Computed values

Q: What does hybrid DFT (HSE06) give for Ga3Al3P2As4 (Pmm2)?
A: The ΔH_f is -0.57 eV atom⁻¹.

Task: estimate the PET-OMat-S (machine-learned potential) result for Li2CaY3S6 (C2/m, #12).
Answer: ΔH_f -1.95 eV atom⁻¹

Task: estimate the DFT (r2SCAN) result for SrY4Se5 (C2/m, #12).
Answer: ΔH_f -2.08 eV atom⁻¹

Task: estimate the DFT (PBEsol) result for Pb8Se5STe2 (F222, #22).
Answer: ΔH_f -0.48 eV atom⁻¹

Q: What does DFT (LDA) give for InGaS3 (P6_1, #169) (remark: doubtful: it includes the strain energy of another functional's geometry)?
A: The ΔH_f is -0.74 eV atom⁻¹.

Task: estimate the DFT (PBEsol) result for NiV2Se4 (C2/m, #12).
Answer: ΔH_f -0.66 eV atom⁻¹

Q: What does DFT (PBEsol) give for Pb3S2Se (P2_1/m, #11)?
A: The ΔH_f is -0.54 eV atom⁻¹.

Q: What does DFT (PBEsol) give for LiO2 (Pbca, #61)?
A: The ΔH_f is -0.96 eV atom⁻¹.

Task: estimate the r²SCAN+D3(BJ)-ATM+SOC result for Sr3ZnIn (Cmcm) (remark: doubtful: it includes the strain energy of another functional's geometry).
Answer: ΔH_f -0.31 eV atom⁻¹

Q: What does DFT (r2SCAN) give for Cd3SSe2 (P6_3mc, #186)?
A: The ΔH_f is -0.78 eV atom⁻¹.

Q: What does MACE-MPA-0+D3(BJ) (machine-learned potential) give for Mg2Ge3O8 (C2/m, #12)?
A: The ΔH_f is -2.24 eV atom⁻¹.

Q: What does vdW-DF2 give for an ultrathin sheet of TiMnSe4 (C2/m, #12) (thickness 1 layer) (remark: doubtful: it includes the strain energy of another functional's geometry)?
A: The ΔH_f is -0.67 eV atom⁻¹.

Task: estimate the DFT (r2SCAN) result for RuIn3 (P4_2/mnm, #136).
Answer: ΔH_f -0.24 eV atom⁻¹

Q: What does DFT (PBEsol) give for Ga3Al2P5 (Imm2, #44)?
A: The ΔH_f is -0.47 eV atom⁻¹.

Task: estimate the DFT (r2SCAN) result for Zn2MnNbO6 (P1, #1).
Answer: ΔH_f -2.15 eV atom⁻¹

Q: What does PET-OMat-S (machine-learned potential) give for HfTi2Te6 (P-31m, #162) (remark: doubtful: it includes the strain energy of another functional's geometry)?
A: The ΔH_f is -0.73 eV atom⁻¹.

Q: What does DFT (r2SCAN) give for Al3InO6 (Cm)?
A: The ΔH_f is -2.92 eV atom⁻¹.

Task: estimate the vdW-DF2 result for Mo3Se2S2Te2 (Cm, #8).
Answer: ΔH_f -0.51 eV atom⁻¹

Task: estimate the hybrid DFT (HSE06) result for NaPoSe2 (I4_1/amd, #141) (remark: doubtful: it includes the strain energy of another functional's geometry).
Answer: ΔH_f -0.54 eV atom⁻¹

Q: What does rev-vdW-DF2 give for PdNb2TeSe5 (Cm, #8) (remark: doubtful: it includes the strain energy of another functional's geometry)?
A: The ΔH_f is -0.62 eV atom⁻¹.

Task: estimate the SevenNet-l3i5 (machine-learned potential) result for SrPbTe2 (P-31m).
Answer: ΔH_f -1.05 eV atom⁻¹

Task: estimate the MS2 result for SrSnS2 (Cm) (remark: doubtful: it includes the strain energy of another functional's geometry).
Answer: ΔH_f -1.38 eV atom⁻¹

Q: What does WC give for BiSbOS2 (Cm, #8)?
A: The ΔH_f is -0.71 eV atom⁻¹.

Q: What does r²SCAN+rVV10 give for BaCaO2 (Pnma)?
A: The ΔH_f is -3.00 eV atom⁻¹.